Relaxed structures from a DFT study of interstitial He at the intrinsic stacking fault on (111) in Au (Fm-3m)

They can include metastable forms, forms that only their symmetry keeps from distorting, and reference structures, such as a clean host or a free molecule. Many lattices were held, and may come from another functional. Learned potentials proposed many of the starting structures, and made any amorphous part.

A periodic cell with the fault and a point defect at one site (132 Au and 1 He atoms), relaxed in r2SCAN:
133
Lattice="8.7537 -5.054 0 0 10.108 0 0 0 26.2549" pbc="T T T"
Au 5.834 -3.369 2.35
Au 1.458 -0.842 2.342
Au 4.378 -0.842 2.35
Au 7.294 -0.842 2.35
Au 0 1.684 2.342
Au 2.919 1.685 2.35
Au 5.836 1.683 2.35
Au 1.46 4.212 2.35
Au 4.376 4.212 2.35
Au 7.295 4.212 2.342
Au 0 6.737 2.35
Au 2.918 6.737 2.35
Au 7.295 -4.212 4.716
Au 2.912 -1.682 4.708
Au 5.837 -1.683 4.723
Au 1.459 0.842 4.716
Au 4.378 0.84 4.723
Au 7.292 0.842 4.723
Au 0 3.362 4.708
Au 2.917 3.371 4.723
Au 5.842 3.372 4.708
Au 1.462 5.896 4.723
Au 4.375 5.894 4.723
Au 0 8.423 4.716
Au 4.346 -2.509 7.068
Au 7.295 -2.53 7.088
Au 0 0 7.095
Au 2.915 0.001 7.088
Au 5.836 0 7.111
Au 1.458 2.524 7.088
Au 4.408 2.545 7.068
Au 7.297 2.528 7.088
Au 0 5.018 7.068
Au 2.918 5.054 7.111
Au 5.838 5.055 7.088
Au 1.457 7.582 7.088
Au 5.751 -3.321 9.381
Au 3.003 1.733 9.381
Au 0 6.64 9.381
Au 7.286 -0.882 9.496
Au 1.454 -0.84 9.473
Au 4.347 -0.816 9.496
Au 0 1.678 9.473
Au 5.874 1.696 9.496
Au 1.467 4.172 9.496
Au 4.406 4.238 9.496
Au 7.3 4.214 9.473
Au 2.88 6.75 9.496
Au 7.099 -4.099 11.697
Au 1.655 0.955 11.697
Au 0 8.197 11.697
Au 2.83 -1.634 11.947
Au 5.759 -1.645 11.887
Au 7.299 0.756 11.887
Au 4.45 0.889 11.887
Au 0 3.267 11.947
Au 2.995 3.409 11.887
Au 5.924 3.42 11.947
Au 1.455 5.81 11.887
Au 4.304 5.943 11.887
He 0 0 13.106
Au 5.924 -3.421 14.265
Au 4.45 -0.889 14.325
Au 7.299 -0.756 14.325
Au 2.83 1.633 14.265
Au 5.759 1.645 14.325
Au 4.304 4.165 14.325
Au 1.455 4.298 14.325
Au 2.995 6.699 14.325
Au 0 6.84 14.265
Au 1.655 -0.956 14.515
Au 0 1.911 14.515
Au 7.099 4.098 14.515
Au 7.3 -4.215 16.739
Au 5.874 -1.697 16.716
Au 1.454 0.839 16.739
Au 4.347 0.815 16.716
Au 7.286 0.881 16.716
Au 2.88 3.357 16.716
Au 1.467 5.935 16.716
Au 4.406 5.869 16.716
Au 0 8.429 16.739
Au 3.003 -1.734 16.831
Au 5.751 3.32 16.831
Au 0 3.467 16.831
Au 4.408 -2.545 19.144
Au 7.297 -2.529 19.124
Au 0 0 19.117
Au 2.915 -0.001 19.124
Au 5.836 0 19.101
Au 1.457 2.525 19.124
Au 4.346 2.509 19.144
Au 7.295 2.529 19.124
Au 0 5.09 19.144
Au 2.918 5.054 19.101
Au 5.838 5.053 19.124
Au 1.458 7.583 19.124
Au 5.842 -3.373 21.504
Au 1.459 -0.843 21.496
Au 4.378 -0.84 21.489
Au 7.292 -0.843 21.489
Au 0 1.684 21.496
Au 2.912 1.681 21.504
Au 5.837 1.682 21.489
Au 1.462 4.211 21.489
Au 4.375 4.214 21.489
Au 7.295 4.211 21.496
Au 0 6.745 21.504
Au 2.917 6.736 21.489
Au 7.295 -4.212 23.87
Au 2.919 -1.686 23.862
Au 5.836 -1.684 23.862
Au 1.458 0.842 23.87
Au 4.378 0.842 23.862
Au 7.294 0.841 23.862
Au 0 3.371 23.862
Au 2.918 3.37 23.862
Au 5.834 3.368 23.862
Au 1.46 5.895 23.862
Au 4.376 5.896 23.862
Au 0 8.424 23.87
Au 4.377 -2.527 26.233
Au 7.293 -2.524 26.233
Au 0 0 26.233
Au 2.921 0 26.233
Au 5.836 0 26.233
Au 1.461 2.53 26.233
Au 4.377 2.527 26.233
Au 7.293 2.524 26.233
Au 0 5.054 26.233
Au 2.918 5.054 26.233
Au 5.832 5.054 26.233
Au 1.461 7.578 26.233

A periodic cell with the fault and a point defect at one site (132 Au and 1 He atoms), relaxed in r2SCAN:
133
Lattice="8.7537 -5.054 0 0 10.108 0 0 0 26.2549" pbc="T T T"
Au 5.838 -3.37 2.352
Au 1.458 -0.841 2.356
Au 4.378 -0.844 2.351
Au 7.297 -0.842 2.351
Au 0.001 1.682 2.356
Au 2.917 1.684 2.352
Au 5.835 1.685 2.351
Au 1.458 4.212 2.351
Au 4.377 4.21 2.351
Au 7.297 4.213 2.356
Au 0.001 6.74 2.352
Au 2.92 6.739 2.351
Au 7.297 -4.213 4.732
Au 2.919 -1.685 4.726
Au 5.841 -1.686 4.722
Au 1.458 0.841 4.732
Au 4.374 0.839 4.722
Au 7.294 0.846 4.722
Au 0.001 3.37 4.726
Au 2.914 3.368 4.722
Au 5.836 3.369 4.726
Au 1.461 5.9 4.722
Au 4.381 5.893 4.722
Au 0.001 8.425 4.732
Au 4.381 -2.529 7.09
Au 7.297 -2.531 7.104
Au 0.001 0 7.115
Au 2.914 0 7.104
Au 5.836 0 7.084
Au 1.458 2.523 7.104
Au 4.374 2.525 7.09
Au 7.298 2.53 7.104
Au 0.001 5.058 7.09
Au 2.919 5.054 7.084
Au 5.841 5.054 7.104
Au 1.457 7.584 7.104
Au 5.847 -3.376 9.487
Au 1.451 -0.838 9.495
Au 4.391 -0.844 9.451
Au 7.29 -0.83 9.451
Au 0.001 1.675 9.495
Au 2.907 1.678 9.487
Au 5.828 1.674 9.451
Au 1.465 4.224 9.451
Au 4.364 4.21 9.451
Au 7.304 4.216 9.495
Au 2.926 6.728 9.451
Au 0.001 6.751 9.487
Au 2.984 -1.722 11.772
Au 5.771 3.332 11.772
Au 0.001 3.444 11.772
Au 7.321 -4.227 11.931
Au 5.881 -1.701 11.869
Au 1.434 0.827 11.931
Au 4.341 0.811 11.869
Au 7.287 0.889 11.869
Au 2.874 3.353 11.869
Au 1.468 5.943 11.869
Au 4.414 5.865 11.869
Au 0.001 8.453 11.931
Au 1.868 -1.079 14.216
Au 0.001 2.157 14.216
Au 6.887 3.975 14.216
Au 5.986 -3.456 14.338
Au 4.569 -0.969 14.307
Au 7.309 -0.613 14.307
Au 2.769 1.598 14.338
Au 5.631 1.582 14.307
Au 4.186 4.085 14.307
Au 1.445 4.441 14.307
Au 3.124 6.636 14.307
Au 0.001 6.911 14.338
He 0.001 0 14.581
Au 7.306 -4.218 16.747
Au 5.866 -1.698 16.734
Au 1.449 0.836 16.747
Au 4.351 0.823 16.734
Au 7.292 0.875 16.734
Au 2.888 3.356 16.734
Au 1.463 5.929 16.734
Au 4.404 5.877 16.734
Au 0.001 8.436 16.747
Au 2.932 -1.693 16.751
Au 0.001 3.385 16.751
Au 5.823 3.361 16.751
Au 4.386 -2.532 19.11
Au 7.297 -2.519 19.13
Au 0.001 0 19.113
Au 2.925 -0.006 19.13
Au 5.836 0 19.1
Au 1.458 2.535 19.13
Au 4.368 2.522 19.11
Au 7.287 2.524 19.13
Au 5.83 5.048 19.13
Au 0.001 5.064 19.11
Au 2.919 5.054 19.1
Au 1.468 7.578 19.13
Au 5.836 -3.369 21.491
Au 1.459 -0.842 21.491
Au 4.383 -0.846 21.49
Au 7.295 -0.836 21.49
Au 0.001 1.684 21.491
Au 2.919 1.685 21.491
Au 5.831 1.681 21.49
Au 1.46 4.218 21.49
Au 4.372 4.208 21.49
Au 7.296 4.212 21.491
Au 0.001 6.738 21.491
Au 2.924 6.735 21.49
Au 7.296 -4.212 23.863
Au 2.919 -1.685 23.861
Au 5.84 -1.685 23.863
Au 1.459 0.842 23.863
Au 4.375 0.84 23.863
Au 7.294 0.845 23.863
Au 0.001 3.37 23.861
Au 2.915 3.369 23.863
Au 5.836 3.369 23.861
Au 1.461 5.899 23.863
Au 4.38 5.894 23.863
Au 0.001 8.424 23.863
Au 4.378 -2.528 26.232
Au 7.296 -2.527 26.237
Au 0.001 0 26.236
Au 2.918 -0.001 26.237
Au 5.836 0 26.235
Au 1.459 2.527 26.237
Au 4.377 2.526 26.232
Au 7.295 2.527 26.237
Au 0.001 5.055 26.232
Au 2.919 5.054 26.235
Au 5.837 5.053 26.237
Au 1.46 7.581 26.237

A periodic cell with the fault and a point defect at one site (132 Au and 1 He atoms), relaxed in r2SCAN:
133
Lattice="8.7537 -5.054 0 0 10.108 0 0 0 26.2549" pbc="T T T"
Au 8.751 -3.372 2.338
Au 4.374 -0.844 2.343
Au 2.914 1.682 2.338
Au 1.457 4.209 2.342
Au 7.292 4.21 2.343
Au 1.456 9.264 2.337
Au 7.289 -0.842 2.351
Au 5.837 1.684 2.352
Au 8.751 1.678 2.351
Au 4.377 4.212 2.352
Au 2.916 6.733 2.351
Au 5.829 6.738 2.351
Au 5.81 -1.675 4.715
Au 8.743 -1.689 4.708
Au 1.455 0.839 4.705
Au 4.377 0.845 4.708
Au 7.291 0.839 4.74
Au 2.921 3.366 4.709
Au 5.852 3.378 4.717
Au 8.752 3.359 4.707
Au 1.455 5.867 4.714
Au 4.372 5.892 4.74
Au 7.286 5.899 4.707
Au 2.91 8.414 4.707
Au 7.23 -2.497 7.044
Au 4.43 2.556 7.05
Au 1.455 7.505 7.041
Au 2.916 -0.004 7.063
Au 5.811 0.017 7.114
Au 8.741 -0.034 7.114
Au 1.456 2.523 7.064
Au 7.318 2.529 7.114
Au 2.921 5.021 7.115
Au 8.746 5.048 7.061
Au 5.851 5.07 7.114
Au 4.343 7.584 7.114
Au 8.607 -3.29 9.323
Au 3.053 1.761 9.332
Au 1.457 9.092 9.318
Au 4.331 -0.823 9.512
Au 7.243 -0.819 9.503
Au 8.75 1.625 9.501
Au 5.877 1.707 9.504
Au 1.455 4.158 9.513
Au 4.42 4.234 9.504
Au 7.334 4.23 9.511
Au 2.915 6.678 9.503
Au 5.786 6.761 9.501
Au 1.445 0.823 11.276
Au 7.339 -4.194 11.929
Au 2.874 -1.656 11.929
Au 5.8 -1.663 11.876
Au 7.296 0.839 11.868
Au 4.324 0.86 11.928
Au 0.007 3.309 11.929
Au 2.909 3.308 11.928
Au 5.868 3.386 11.876
Au 1.461 5.848 11.877
Au 4.377 5.895 11.868
Au 0.04 8.448 11.928
He 1.488 0.873 13.437
Au 5.69 -3.266 14.288
Au 4.26 -0.766 14.334
Au 7.145 -0.762 14.289
Au 5.998 1.784 14.288
Au 1.466 4.07 14.334
Au 4.542 4.301 14.288
Au 7.421 4.285 14.335
Au 0.019 6.563 14.288
Au 2.911 6.568 14.289
Au 8.428 -3.183 14.499
Au 3.267 1.883 14.508
Au 1.46 8.897 14.493
Au 1.466 0.846 16.57
Au 5.865 -1.696 16.726
Au 7.301 0.845 16.736
Au 5.817 3.358 16.726
Au 1.464 5.927 16.726
Au 4.382 5.9 16.736
Au 2.962 -1.686 16.793
Au 4.409 0.809 16.803
Au 0.022 3.409 16.795
Au 2.906 3.412 16.801
Au 8.719 3.368 16.795
Au 7.275 5.865 16.799
Au 4.391 -2.524 19.126
Au 7.299 -2.525 19.127
Au 0.022 0.012 19.121
Au 2.904 0.011 19.122
Au 5.848 -0.006 19.13
Au 1.463 2.508 19.122
Au 4.382 2.53 19.128
Au 7.29 2.528 19.127
Au 5.834 5.048 19.128
Au 0.01 5.065 19.127
Au 2.919 5.067 19.13
Au 1.463 7.583 19.126
Au 5.839 -3.367 21.493
Au 1.462 -0.839 21.495
Au 4.38 -0.841 21.495
Au 7.298 -0.842 21.494
Au 0.004 1.685 21.495
Au 2.919 1.685 21.496
Au 5.839 1.687 21.494
Au 1.462 4.213 21.495
Au 4.38 4.213 21.494
Au 7.297 4.213 21.495
Au 0.004 6.74 21.493
Au 2.92 6.741 21.493
Au 7.293 -4.21 23.861
Au 2.92 -1.686 23.86
Au 5.837 -1.684 23.867
Au 1.46 0.843 23.864
Au 4.381 0.844 23.861
Au 7.296 0.843 23.863
Au -0.001 3.371 23.861
Au 2.921 3.372 23.861
Au 5.837 3.37 23.867
Au 1.46 5.897 23.866
Au 4.378 5.897 23.862
Au 0 8.421 23.86
Au 7.291 -2.526 26.235
Au 2.918 -0.001 26.226
Au 5.834 0.003 26.234
Au 8.75 -0.004 26.233
Au 1.458 2.528 26.226
Au 4.379 2.528 26.235
Au 7.298 2.526 26.234
Au 2.92 5.051 26.234
Au 5.836 5.057 26.234
Au 8.751 5.053 26.226
Au 1.458 7.577 26.234
Au 4.372 7.58 26.233

A periodic cell with the fault and a point defect at one site (132 Au and 1 He atoms), relaxed in r2SCAN:
133
Lattice="8.7537 -5.054 0 0 10.108 0 0 0 26.2549" pbc="T T T"
Au 8.752 -5.054 0.006
Au 4.377 -2.522 0.004
Au 7.298 -2.528 0.004
Au 2.918 0.002 0.008
Au 5.838 0 0.006
Au 1.46 2.528 0.008
Au 4.376 2.528 0.008
Au 7.292 2.526 0.004
Au 0.004 5.053 0.004
Au 2.918 5.057 0.006
Au 5.833 5.053 0.004
Au 1.459 7.586 0.004
Au 5.836 -3.368 2.373
Au 8.753 -3.369 2.377
Au 1.458 -0.842 2.377
Au 4.378 -0.842 2.377
Au 7.297 -0.842 2.376
Au 2.918 1.686 2.379
Au 5.837 1.685 2.377
Au 1.459 4.214 2.377
Au 4.377 4.214 2.377
Au 7.293 4.212 2.376
Au 0 6.74 2.373
Au 2.918 6.742 2.376
Au 7.295 -4.21 4.744
Au 2.918 -1.683 4.747
Au 5.835 -1.684 4.744
Au 1.46 0.844 4.748
Au 4.376 0.844 4.748
Au 7.295 0.844 4.744
Au 0 3.37 4.747
Au 2.918 3.37 4.748
Au 5.836 3.37 4.747
Au 1.458 5.897 4.744
Au 4.378 5.897 4.744
Au 0.001 8.424 4.744
Au 4.378 -2.525 7.115
Au 7.296 -2.527 7.115
Au 2.918 0.003 7.119
Au 5.839 0 7.113
Au 1.461 2.527 7.119
Au 4.375 2.527 7.119
Au 7.294 2.527 7.115
Au 0.002 5.055 7.115
Au 2.918 5.058 7.113
Au 5.835 5.055 7.115
Au 8.751 5.054 7.113
Au 1.458 7.583 7.115
Au 5.836 -3.368 9.487
Au 1.458 -0.838 9.485
Au 4.378 -0.838 9.485
Au 7.292 -0.839 9.481
Au 0.002 1.683 9.485
Au 2.918 1.686 9.497
Au 5.834 1.683 9.485
Au 1.462 4.212 9.485
Au 4.374 4.212 9.485
Au 7.298 4.215 9.481
Au 0 6.74 9.487
Au 2.918 6.736 9.481
Au 8.749 -1.68 11.843
Au 5.841 3.374 11.843
Au 2.918 8.418 11.843
Au 7.296 -4.213 11.865
Au 5.838 -1.681 11.865
Au 7.294 0.841 11.865
Au 1.471 0.851 11.89
Au 4.365 0.851 11.89
Au 2.918 3.356 11.89
Au 8.752 3.373 11.865
Au 1.462 5.898 11.865
Au 4.374 5.898 11.865
Au 8.724 -3.32 14.224
Au 4.351 -0.891 14.224
Au 5.866 1.733 14.224
Au 1.403 4.215 14.224
Au 4.433 4.215 14.224
Au 1.485 9.217 14.224
Au 5.836 -3.368 14.266
Au 7.263 -0.823 14.286
Au 7.327 4.231 14.286
Au 0 6.74 14.266
Au 2.918 6.702 14.286
Au 2.918 1.686 14.426
Au 1.168 0.675 16.511
Au 4.669 0.675 16.511
Au 2.918 3.707 16.511
Au 5.963 -1.751 16.707
Au 2.918 -1.539 16.742
Au 7.416 0.768 16.707
Au 0.125 3.298 16.742
Au 5.711 3.298 16.742
Au 8.627 3.303 16.707
Au 7.173 5.821 16.707
Au 1.464 6.041 16.707
Au 4.372 6.041 16.707
He 2.918 1.686 17.59
Au 7.282 -2.524 19.112
Au 0.048 0.029 19.086
Au 5.788 0.029 19.086
Au 8.746 0.011 19.112
Au 7.308 2.53 19.112
Au 2.918 5 19.086
Au 5.844 5.065 19.112
Au 1.455 7.57 19.112
Au 4.382 7.57 19.112
Au 2.918 -0.095 19.262
Au 1.376 2.576 19.262
Au 4.46 2.576 19.262
Au 5.836 -3.368 21.497
Au 8.724 -3.396 21.548
Au 4.416 -0.853 21.548
Au 7.312 -0.851 21.481
Au 2.918 1.686 21.513
Au 5.866 1.658 21.548
Au 7.278 4.203 21.481
Au 1.468 4.252 21.548
Au 4.368 4.252 21.548
Au 0 6.74 21.497
Au 2.918 6.759 21.481
Au 1.421 9.255 21.548
Au 2.918 -1.684 23.887
Au 5.85 -1.687 23.89
Au 1.462 0.845 23.895
Au 4.374 0.845 23.895
Au 7.305 0.833 23.89
Au 0 3.371 23.887
Au 2.918 3.367 23.895
Au 5.836 3.371 23.887
Au 8.74 3.367 23.89
Au 1.463 5.911 23.89
Au 4.373 5.911 23.89
Au 7.285 5.887 23.89

A periodic cell with the fault and a point defect at one site (132 Au and 1 He atoms), relaxed in r2SCAN:
133
Lattice="8.7537 -5.054 0 0 10.108 0 0 0 26.2549" pbc="T T T"
Au 2.91 -0.173 0.165
Au 1.305 2.608 0.165
Au 4.55 2.627 0.196
Au 5.834 -3.368 2.397
Au 8.718 -3.404 2.446
Au 4.42 -0.853 2.441
Au 7.314 -0.855 2.376
Au 2.916 1.684 2.355
Au 7.271 4.198 2.377
Au 1.471 4.255 2.441
Au 0 6.737 2.397
Au 2.916 6.763 2.376
Au 1.41 9.253 2.446
Au 5.873 1.645 2.455
Au 4.361 4.265 2.455
Au 5.845 -1.686 4.786
Au 8.752 -1.688 4.781
Au 1.462 0.845 4.782
Au 4.364 0.845 4.784
Au 7.302 0.829 4.791
Au 2.913 3.358 4.784
Au 5.832 3.367 4.785
Au 8.737 3.365 4.787
Au 1.462 5.906 4.786
Au 4.368 5.91 4.791
Au 7.282 5.885 4.787
Au 2.914 8.424 4.781
Au 7.292 -2.53 7.153
Au 2.912 -0.001 7.156
Au 5.831 -0.002 7.155
Au 8.752 -0.004 7.154
Au 1.455 2.524 7.156
Au 4.371 2.524 7.156
Au 7.288 2.524 7.155
Au 2.913 5.052 7.155
Au 5.829 5.051 7.155
Au 8.749 5.052 7.154
Au 1.455 7.581 7.153
Au 4.372 7.582 7.154
Au 8.749 -3.371 9.524
Au 4.373 -0.845 9.524
Au 7.292 -0.845 9.525
Au 2.914 1.683 9.526
Au 5.833 1.683 9.525
Au 8.75 1.683 9.522
Au 1.455 4.211 9.524
Au 4.373 4.211 9.525
Au 7.29 4.209 9.525
Au 2.914 6.738 9.525
Au 5.832 6.737 9.522
Au 1.454 9.263 9.524
Au 7.293 -4.21 11.903
Au 5.832 -1.686 11.903
Au 8.752 -1.686 11.905
Au 1.457 0.842 11.904
Au 4.375 0.841 11.904
Au 7.292 0.844 11.903
Au 2.916 3.369 11.904
Au 5.835 3.369 11.905
Au 1.456 5.895 11.903
Au 4.377 5.894 11.903
Au 0 8.422 11.903
Au 2.916 8.423 11.905
Au 5.835 -3.369 14.299
Au 8.752 -3.369 14.299
Au 4.377 -0.843 14.299
Au 7.293 -0.841 14.294
Au 2.917 1.685 14.294
Au 5.836 1.685 14.298
Au 1.457 4.213 14.299
Au 4.377 4.213 14.298
Au 7.295 4.213 14.295
Au -0.001 6.739 14.299
Au 2.917 6.737 14.294
Au 1.458 9.265 14.299
Au 7.298 -4.21 16.678
Au 2.919 -1.683 16.677
Au 5.837 -1.682 16.677
Au 1.462 0.845 16.678
Au 4.376 0.844 16.677
Au 7.294 0.844 16.676
Au 0.002 3.37 16.677
Au 2.918 3.368 16.677
Au 5.836 3.37 16.676
Au 1.461 5.897 16.677
Au 4.377 5.895 16.676
Au 0.003 8.426 16.678
Au 7.293 -2.514 19.044
Au 5.837 0.003 19.047
Au 8.742 0.005 19.039
Au 7.305 2.541 19.04
Au 2.921 5.054 19.047
Au 5.853 5.057 19.04
Au 1.468 7.574 19.044
Au 4.375 7.569 19.039
Au 0.005 0.004 19.051
Au 2.919 0.016 19.054
Au 1.473 2.521 19.054
Au 4.366 2.521 19.052
Au 5.842 -3.368 21.429
Au 8.727 -3.33 21.39
Au 4.364 -0.896 21.373
Au 5.876 1.729 21.379
Au 1.405 4.228 21.373
Au 4.435 4.225 21.379
Au 0.004 6.744 21.429
Au 1.479 9.223 21.39
Au 7.275 -0.826 21.452
Au 2.921 1.687 21.526
Au 7.321 4.228 21.453
Au 2.921 6.714 21.452
Au 4.603 0.705 23.639
Au 2.912 3.634 23.639
Au 1.258 0.727 23.673
Au 5.923 -1.735 23.846
Au 7.377 0.803 23.846
Au 8.678 3.331 23.844
Au 7.224 5.851 23.844
Au 1.459 5.997 23.846
Au 4.383 5.989 23.846
Au 2.923 -1.574 23.88
Au 0.097 3.319 23.88
Au 5.734 3.311 23.886
He 2.968 1.714 24.956
Au 0.068 0.04 26.221
Au 5.757 0.048 26.213
Au 8.712 0.026 26.25
Au 7.349 2.55 26.248
Au 2.92 4.963 26.213
Au 5.882 5.091 26.248
Au 4.378 7.532 26.25
Au 7.246 -2.499 26.252
Au 1.458 7.526 26.252

A periodic cell with the fault and a point defect at one site (132 Au and 1 He atoms), relaxed in r2SCAN:
133
Lattice="8.7537 -5.054 0 0 10.108 0 0 0 26.2549" pbc="T T T"
He 2.849 1.644 0.84
Au 1.513 -0.793 2.34
Au 4.344 -0.797 2.34
Au 0.071 1.706 2.34
Au 5.793 1.704 2.336
Au 1.482 4.16 2.34
Au 4.373 4.165 2.336
Au 5.844 -3.37 2.401
Au 7.276 -0.828 2.382
Au 7.333 4.233 2.381
Au 0.004 6.745 2.401
Au 2.922 6.715 2.382
Au 2.953 1.704 2.999
Au 2.924 -1.645 4.746
Au 0.038 3.354 4.746
Au 5.807 3.352 4.743
Au 5.885 -1.71 4.755
Au 7.343 0.823 4.754
Au 8.719 3.349 4.756
Au 4.385 5.947 4.754
Au 7.26 5.876 4.756
Au 1.462 5.951 4.755
Au 1.329 0.767 4.929
Au 4.529 0.756 4.95
Au 2.92 3.544 4.95
Au 4.389 -2.496 7.143
Au 7.317 -2.549 7.144
Au 7.276 2.505 7.142
Au 0.033 5.048 7.143
Au 5.807 5.048 7.142
Au 1.451 7.611 7.144
Au 2.918 -0.003 7.196
Au 5.903 -0.037 7.221
Au 1.457 2.527 7.196
Au 4.382 2.53 7.198
Au 8.695 5.019 7.208
Au 2.92 5.131 7.221
Au 8.747 -3.379 9.547
Au 7.316 -0.859 9.544
Au 4.381 -0.844 9.548
Au 5.837 1.677 9.549
Au 8.751 1.682 9.517
Au 1.459 4.215 9.548
Au 4.371 4.216 9.549
Au 7.27 4.197 9.538
Au 5.833 6.737 9.517
Au 2.915 6.765 9.544
Au 1.447 9.264 9.547
Au 2.915 1.683 9.551
Au 5.832 -1.69 11.914
Au 8.748 -1.689 11.922
Au 1.453 0.839 11.925
Au 4.371 0.838 11.925
Au 7.291 0.837 11.913
Au 2.912 3.366 11.925
Au 5.831 3.366 11.921
Au 8.745 3.363 11.911
Au 1.452 5.895 11.914
Au 4.371 5.895 11.913
Au 7.285 5.891 11.911
Au 2.911 8.42 11.922
Au 8.741 -3.375 14.307
Au 4.369 -0.851 14.307
Au 7.285 -0.847 14.307
Au 2.909 1.679 14.309
Au 5.83 1.68 14.307
Au 8.745 1.68 14.305
Au 1.448 4.208 14.307
Au 4.37 4.208 14.307
Au 7.287 4.207 14.307
Au 2.91 6.732 14.307
Au 5.827 6.733 14.305
Au 1.448 9.257 14.307
Au 5.829 -1.689 16.681
Au 8.745 -1.689 16.686
Au 1.453 0.839 16.681
Au 4.368 0.839 16.681
Au 7.288 0.839 16.682
Au 2.911 3.362 16.681
Au 5.829 3.365 16.688
Au 8.746 3.365 16.683
Au 1.452 5.891 16.681
Au 4.371 5.891 16.682
Au 7.287 5.891 16.683
Au 2.91 8.417 16.686
Au 0.001 0 19.04
Au 5.825 0.002 19.037
Au 8.752 0.002 19.05
Au 2.915 5.043 19.037
Au 4.378 7.578 19.05
Au 7.287 -2.534 19.05
Au 2.913 -0.003 19.052
Au 1.454 2.524 19.052
Au 4.371 2.523 19.054
Au 7.293 2.521 19.054
Au 5.83 5.055 19.054
Au 1.449 7.577 19.05
Au 5.835 -3.368 21.449
Au 1.456 -0.841 21.415
Au 4.377 -0.839 21.415
Au 7.257 -0.821 21.384
Au 0 1.681 21.415
Au 2.915 1.683 21.435
Au 5.834 1.686 21.419
Au 1.462 4.209 21.415
Au 4.378 4.208 21.419
Au 7.326 4.229 21.395
Au 0.001 6.737 21.449
Au 2.918 6.694 21.384
Au 8.644 -1.622 23.673
Au 5.941 3.43 23.7
Au 2.918 8.296 23.673
Au 7.332 -4.174 23.833
Au 5.787 -1.673 23.835
Au 1.479 0.854 23.822
Au 4.369 0.856 23.816
Au 7.266 0.881 23.83
Au 2.926 3.355 23.816
Au 1.445 5.848 23.835
Au 4.396 5.852 23.83
Au 0.052 8.436 23.833
Au 2.94 -0.357 25.993
Au 1.161 2.724 25.993
Au 4.656 2.688 26.029
Au 7.185 -2.458 26.25
Au 0.11 0.063 26.228
Au 5.75 0.055 26.226
Au 7.41 2.607 26.244
Au 2.923 4.952 26.226
Au 5.963 5.113 26.244
Au 1.465 7.451 26.25
Au 8.633 0.08 26.252
Au 4.386 7.435 26.252
